Calculated properties

DFT (PBEsol) run on perovskite BaZrO3 with 1 Ga for Zr and 1 Nb for Zr in 8 formula units, lowest arrangement found, stress-free, space group C2/m, pseudocubic axes a ≤ b ≤ c, single domain at 0 K and fixed strain (remark: the same calculation in r2SCAN+rVV10 missed its lab check) finished: lowest principal static permittivity = 58.1, middle principal static permittivity = 63.2, highest principal static permittivity = 117